Computed values

MoAl5 [P6_322, hexagonal], geometry optimized at the r²SCAN level | LAK + Boltzmann transport with a constant mean free path (remark: the same calculation in r2SCAN missed its lab check) | Hall carrier density at 295 K from the absolute value of the average Hall coefficient 1.90 ×10²² cm⁻³ | carrier Hall mobility normalised to a mean free path of 1 nm at 295 K 1.30 cm2/V·s
Ni3In2S2 [R-3m], r2SCAN structure | r2SCAN+SOC + Boltzmann transport with a constant mean free path (remark: the same calculation in r2SCAN missed its lab check; so anisotropic that a polycrystal's value can lie far from the mean) | Hall carrier density at 295 K from the absolute value of the average Hall coefficient 18.6 ×10²² cm⁻³ | carrier Hall mobility normalised to a mean free path of 1 nm at 295 K 0.162 cm2/V·s
ScRe2O6 [P21/c], r2SCAN structure, axes b < c < a | PBEsol + Boltzmann transport with a constant mean free path (remark: the same calculation in r2SCAN missed its lab check; so anisotropic that a polycrystal's value can lie far from the mean) | Hall carrier density at 295 K from the absolute value of the average Hall coefficient 1.50 ×10²² cm⁻³ | carrier Hall mobility normalised to a mean free path of 1 nm at 295 K 1.54 cm2/V·s
LiIrB [Fddd], r2SCAN structure, axes a < b < c | r2SCAN+SOC + Boltzmann transport with a constant mean free path (remark: the same calculation in r2SCAN missed its lab check) | Hall carrier density at 295 K from the absolute value of the average Hall coefficient 0.640 ×10²² cm⁻³ | carrier Hall mobility normalised to a mean free path of 1 nm at 295 K 1.61 cm2/V·s